Calculated properties

ordered Zr₀.₅Ti₀.₅ [Pmma] was studied in r²SCAN, where its interband ε2 (3 eV) equals 15 and its interband ε2 (5 eV) equals 8.0.

Within r²SCAN, La₃Zn₄In₇ [C2/m] is found to have an interband ε2 (0.5 eV) of 70, an interband ε2 (0.75 eV) of 47, an interband ε2 (1 eV) of 41, an interband ε2 (1.25 eV) of 35, an interband ε2 (1.5 eV) of 33 and an interband ε2 (2 eV) of 24.

Within r²SCAN, BaNi₂Sn₂ [C2/m] is found to have an interband ε2 (3 eV) of 8.9 and an interband ε2 (5 eV) of 7.3.

Within r²SCAN, SrMg₂Ag₄Zn [R-3m] is found to have an interband ε2 (0.5 eV) of 53, an interband ε2 (0.75 eV) of 47, an interband ε2 (1 eV) of 31, an interband ε2 (1.25 eV) of 23, an interband ε2 (1.5 eV) of 16 and an interband ε2 (2 eV) of 12.

Within r²SCAN, BaLaIn2 [P4/mmm] is found to have an interband ε2 (3 eV) of 6.4 and an interband ε2 (5 eV) of 5.3.

Sc5Pd4Ga [P4/mmm] was studied in r²SCAN, where its interband ε2 (0.5 eV) equals 75, its interband ε2 (0.75 eV) equals 31, its interband ε2 (1 eV) equals 25, its interband ε2 (1.25 eV) equals 14, its interband ε2 (1.5 eV) equals 12 and its interband ε2 (2 eV) equals 8.3.

Mg3AuGa3Ge2 [P-62m] was studied in r²SCAN, where its interband ε2 (3 eV) equals 26 and its interband ε2 (5 eV) equals 5.5.

Within r²SCAN, Ti₄Rh₅In [P4/mmm] is found to have an interband ε2 (0.5 eV) of 71, an interband ε2 (0.75 eV) of 39, an interband ε2 (1 eV) of 33, an interband ε2 (1.25 eV) of 29, an interband ε2 (1.5 eV) of 23 and an interband ε2 (2 eV) of 17.

Within r²SCAN, Zr₈C₂O [C2/m] is found to have an interband ε2 (3 eV) of 12 and an interband ε2 (5 eV) of 8.6.

Within r²SCAN, Y₅Ga₂Bi [I4/mcm] is found to have an interband ε2 (0.5 eV) of 38, an interband ε2 (0.75 eV) of 21, an interband ε2 (1 eV) of 22, an interband ε2 (1.25 eV) of 24, an interband ε2 (1.5 eV) of 24 and an interband ε2 (2 eV) of 15.

Within r²SCAN, Zr6P2O [C2/m] is found to have an interband ε2 (0.5 eV) of 63, an interband ε2 (0.75 eV) of 45, an interband ε2 (1 eV) of 32, an interband ε2 (1.25 eV) of 28, an interband ε2 (1.5 eV) of 24 and an interband ε2 (2 eV) of 21.

Within r²SCAN, Sr3Ir4In4 [I-43m] is found to have an interband ε2 (0.5 eV) of 62, an interband ε2 (0.75 eV) of 38, an interband ε2 (1 eV) of 27, an interband ε2 (1.25 eV) of 18, an interband ε2 (1.5 eV) of 15 and an interband ε2 (2 eV) of 15.

Within r²SCAN, TaMn₂Al₅ [I4/mmm] is found to have an interband ε2 (3 eV) of 17 and an interband ε2 (5 eV) of 12.

Ca2Ir2Pt [Immm] was studied in r²SCAN, where its interband ε2 (0.5 eV) equals 6.4, its interband ε2 (0.75 eV) equals 13, its interband ε2 (1 eV) equals 18, its interband ε2 (1.25 eV) equals 14, its interband ε2 (1.5 eV) equals 13 and its interband ε2 (2 eV) equals 9.2.

Within r²SCAN, Nd₂Zn₅Pb [Cmcm] is found to have an interband ε2 (0.5 eV) of 65, an interband ε2 (0.75 eV) of 42, an interband ε2 (1 eV) of 34, an interband ε2 (1.25 eV) of 31, an interband ε2 (1.5 eV) of 27 and an interband ε2 (2 eV) of 18.

VNiGa₂ [P4/mmm] was studied in r²SCAN, where its interband ε2 (3 eV) equals 15 and its interband ε2 (5 eV) equals 10.